Calculated properties

At the r²SCAN+rVV10 level, the reaction C6H5S* + H2 → PhSH + H* at a full inhibitor layer of benzenethiol (bound by PhSH → C6H5S* + ½ H2; 2.8 per nm²) on bare TiN(100) (1.78 nm² cell) shows a transition-state Bader charge of the reacting Ti atom of 1.87 e and a transition-state Bader charge of the reacting S atom of -0.20 e.